a (001) SrTiO3/SrHfO3 perovskite SL (1:3 cation layers per repeat, no external stress) was studied in LDA (remark: not checked against measurements), where its energy of formation from the perovskites, 0.25 SrTiO3 + 0.75 SrHfO3 equals 50.1 meV per formula unit.
An N atom (bonded to 2 C and Ta; N-C 1.45 Å, N-Ta 1.94 Å; one of 2 alike) of intact adsorbed Ta(NMe2)5 on clean NiSi(010) surface (indexed in Pnma with b as the shortest axis) (coverage = 0.44/nm2) was studied in r2SCAN ΔSCF on r2SCAN+rVV10 geometries (remark: its lab check passed, but had no case like this; the thin slab distorts; the surface is metastable, as it has a lower form; at best metastable, as a reacted form is lower; a charge-transfer final state, so the main line may lie higher), where its N 1s core-level binding energy relative to E_F (calibrated against one experimental peak) equals 399.31 eV.
A Zn atom (bonded to 4 O; 3.14 Å from the defect) at interstitial H (charge +1; as a hydroxyl; nearest metals Zn at 2.3 Å, Zn at 2.4 Å, Zn at 2.4 Å, Ga at 2.6 Å and Zn at 3.1 Å) in non-crystalline Ga-Zn oxide of metal composition Ga:Zn = 1:5 was studied in r²SCAN (remark: such values missed their lab check; a learned potential made the glass; includes a lasting rearrangement of the glass; the sign means little, as η is near 1), where its ⁶⁷Zn NQCC (C_Q) equals 17.7 MHz and its η (EFG) equals 0.99.
adsorbed SiH3SiH2SiH2 splitting into adsorbed SiH3SiH2 and SiH2 on tetragonal MoSi2(110) with Mo/Si termination was studied in rev-vdW-DF2 (remark: this method missed its lab check; a bond is so stretched that an adsorbate may be little more than its pieces), where its activation barrier relative to the adsorbed reactant equals 0.45 eV.
The reaction N(surface) + H2O(g) + 1/2 H2(g) → O(surface) + NH3(g) on initially clean NbN(100) with 2.6 nm⁻² N exchanged for O (in-plane supercell area: 0.78 nm2) was studied in RPBE//r2SCAN+rVV10 (remark: not checked against measurements; a rebuilt layer, which a real surface needn't reach), where its average reaction energy from zero to this coverage equals -0.42 eV and its mean reaction energy between 1.3 nm⁻² and this coverage equals -0.28 eV.
wurtzite Al0.75Sc0.25N with Zn on 8.33% of the cation sites and Hf on 8.33% of the cation sites (stress-free, one quasi-random Al28Sc12Hf4Zn4N48 cell, uniform polarization reversal through the layered hexagonal structure) was studied in r2SCAN+rVV10 (remark: this method missed its lab check; real films switch at far lower fields), where its theoretical intrinsic coercivity from the steepest slope of the polarization-reversal path, forward equals 11.4 MV/cm and its intrinsic coercive field from the maximum slope of the switching path, backward equals 10.8 MV/cm.
An O vacancy with added N (charge +3; 0.6 Å into the amorphous SiO2 from the interface; nearest its centre are N at 0.0 Å, O at 1.2 Å and Si at 1.9 Å) in a stack of monoclinic HfO2(001) on amorphous SiO2 was studied in PBEsol on HSE06 geometries (remark: atoms' shifts narrowly missed their lab check; one small model of the interface; includes a wider rearrangement of the stack; atoms move off their sites; the atoms were relaxed in a higher electronic state), where its initial-state Si 2p binding energy shift due to the defect, for a single atom 3.5 Å from the defect centre equals 0.84 eV, its initial-state Hf 4f binding energy shift due to the defect, for a single atom 3.5 Å from the defect centre equals 0.69 eV, its initial-state O 1s binding energy shift due to the defect, for a single atom 3.5 Å from the defect centre equals 0.77 eV and its initial-state Si 2p binding energy shift due to the defect, for a single atom 3.7 Å from the defect centre equals 0.82 eV.
CH2C(C)CH2 adsorbed on Al-terminated Ni2Al3(10-11) was studied in RPBE//rev-vdW-DF2 (remark: the same calculation in rev-vdW-DF2 missed its lab check), where its formation energy with CH4(g) and H2(g) as reference states equals 4.57 eV.
Mode I cleavage on (0001) in osmium [P63/mmc, #194] (fracture between adjacent planes of atoms initially 2.16 Å apart) was studied in r2SCAN+rVV10 on r2SCAN geometries (remark: not checked against measurements), where its relaxed work of separation W_sep in the 1×1 surface cell (both surfaces combined) equals 7.31 J m⁻², its ideal work of separation W_sep to create two unrelaxed surfaces equals 7.55 J m⁻² and its σ_max of the rigid traction–separation curve (estimated at the r²SCAN peak position) equals 51.5 GPa.
The reaction In-O + H2 → In-H + H-O of one molecule with one In-O bond in amorphous InGaZnO4 (at one 2.26 Å bond picked as typical, with the attacked In bonded to 6 O, and the leaving O to 2 Zn and 2 In at angles of 90°, 99° and 132° to the bond) was studied in transition-state theory on r2SCAN+rVV10 (remark: not checked against measurements; a learned potential made the glass; the search is unsure in glasses with a metal; reducing the cations instead may be far more favourable; no tunnelling or back reaction), where its lg k at 400 °C (rate constant k in s⁻¹, reactant molecule already beside the bond) equals 7.1, its base-10 logarithm of the per-bond reaction rate in s⁻¹ under equilibrium with the gas phase (p = 1 bar, T = 400 °C) equals -6.2, its lg k at 900 °C (rate constant k in s⁻¹, reactant molecule already beside the bond) equals 9.3 and its base-10 logarithm of the per-bond reaction rate in s⁻¹ under equilibrium with the gas phase (p = 1 bar, T = 900 °C) equals -0.8.
a cell of 16 MgO formula units in the NaCl structure with 12 Be substituting for Mg (most favorable arrangement found, cell and ions relaxed, space group C2/m, referred to pseudo-cubic axes a ≤ b ≤ c) was studied in PBEsol on r2SCAN+rVV10 geometries (remark: not checked against measurements; the rock-salt cell is probably only metastable; the structure is a saddle, not a minimum), where its average BEC of Be along a equals 2.15 e, its site-averaged b-axis Born effective charge of beryllium equals 2.15 e, its mean Born effective charge Z*_cc of Be equals 1.98 e, its average BEC of Mg along a equals 2.00 e, its site-averaged b-axis Born effective charge of magnesium equals 2.00 e and its mean Born effective charge Z*_cc of Mg equals 2.02 e.
The bound Br–vacancy pair, with the vacancy on the Ti site, in titanium monosilicide [Pnma, #62] (Br (4 Si, 4 Ti neighbours), host Si moved off lattice sites, vacancy formation included, Br vs. HBr minus released H2, Ti vs. elemental Ti) was studied in r²SCAN (remark: not checked against measurements), where its E_sol (no ZPE) equals 5.82 eV and its solution energy E_sol including zero-point energy equals 5.83 eV.